{"formula": "In4N3As", "sg": "P3m1, No. 156", "xc": "r²SCAN", "remark": "doubtful: the k-mesh, or the interpolation on it, may be too coarse", "minimum first-shell distance around In [Å]": 2.151, "distance from indium to the furthest atom in its first coordination sphere [Å]": 2.222}